Simulation summary

HfTiO4 [P2/c] by HSE06 => calculated smallest direct gap 4.401 eV
2H-SiC [#186], (10$\bar{1}$0)-oriented surface, 10.6 Å film with H-terminated surfaces by PBE => ionization potential 5.0 eV
B1 Sb1, 2D slab by r2SCAN => ionization potential 4.6 eV
ordered Ta$_{0.5}$Nb$_{0.5}$C [#187] by PET-OMat-S (machine-learned potential) => bulk modulus 272 GPa
Hf1 S1 Se3 Sn1 [#156], neutral O$_{\mathrm{i}}$, calculated in a cell of 24 atoms by PBE+D3(BJ) => largest shift of a host atom 1.226 Å
wurtzite BeTe, (11$\bar{2}$0)-oriented surface, film thickness 16.0 Å by HSE06 => electron affinity 2.8 eV
SnSe2 [I-42d], (110) surface, 13.4 Å film by r2SCAN => ionization potential 6.3 eV
Co1 Ni1 Si2 [#31], (010)-oriented surface, film thickness 10.4 Å by LDA => work function 5.0 eV